DFT results

crystal; symmetry; functional; remark; result
Rh5Pt4; I4/mmm; r2SCAN meta-GGA; the magnetic order is undecided; "maximum local moment m_max 0.63 μB; magnetization 0.35 T; magnitude of the spin polarization at the Fermi level 31 %; energetic preference for ferromagnetism over the lowest-lying alternative ordering 2 meV per magnetic atom"
Ca4Co3C5; P-1; r2SCAN meta-GGA; -; "maximum local moment m_max 1.48 μB; magnetization 0.00 T; energetic preference for ferromagnetism over the lowest-lying alternative ordering -70 meV per magnetic atom"
ZnCr3(SO4)6; R3; HSE06 hybrid DFT; -; "maximum local moment m_max 2.46 μB; magnetization 0.22 T; energetic preference for ferromagnetism over the lowest-lying alternative ordering 2 meV per magnetic atom"
Sr2Ir2Zn; Immm; r2SCAN meta-GGA; the magnetic order is undecided; "maximum local moment m_max 0.40 μB; magnetization 0.07 T; magnitude of the spin polarization at the Fermi level 2 %; energetic preference for ferromagnetism over the lowest-lying alternative ordering 1 meV per magnetic atom"
MgTi2Te4; C2/m; r2SCAN meta-GGA; -; "maximum local moment m_max 0.91 μB; magnetization 0.13 T; magnitude of the spin polarization at the Fermi level 100 %; energetic preference for ferromagnetism over the lowest-lying alternative ordering 6 meV per magnetic atom"
NiAlW2O8; P1; r2SCAN+U; -; "maximum local moment m_max 1.66 μB; magnetization 0.00 T; energetic preference for ferromagnetism over the lowest-lying alternative ordering -38 meV per magnetic atom"
Pr2NiTiO6; P2_1/c; r2SCAN+U; 4f moments left out; "maximum local moment m_max 1.69 μB; magnetization 0.00 T; energetic preference for ferromagnetism over the lowest-lying alternative ordering -5 meV per magnetic atom"
Ti5Mo3; R-3m; r2SCAN meta-GGA; the magnetic order is undecided; "maximum local moment m_max 0.23 μB; magnetization 0.10 T; magnitude of the spin polarization at the Fermi level 1 %; energetic preference for ferromagnetism over the lowest-lying alternative ordering 0.0 meV per magnetic atom"
Fe4Ni5; P4/mmm; r2SCAN meta-GGA; -; "maximum local moment m_max 3.04 μB; magnetization 1.77 T; magnitude of the spin polarization at the Fermi level 45 %; energetic preference for ferromagnetism over the lowest-lying alternative ordering 105 meV per magnetic atom"
PtCrSbO6; P2_1; r2SCAN+U; -; "maximum local moment m_max 2.45 μB; magnetization 0.00 T; energetic preference for ferromagnetism over the lowest-lying alternative ordering -6 meV per magnetic atom"
MnFe6Ga6; Immm; DFT (PBEsol); -; "maximum local moment m_max 3.48 μB; magnetization 1.00 T; magnitude of the spin polarization at the Fermi level 50 %; energetic preference for ferromagnetism over the lowest-lying alternative ordering 54 meV per magnetic atom"
Sc6CoRu5; Immm; r2SCAN meta-GGA; -; "maximum local moment m_max 1.31 μB; magnetization 0.00 T; magnitude of the spin polarization at the Fermi level 0.00 %; energetic preference for ferromagnetism over the lowest-lying alternative ordering -18 meV per magnetic atom"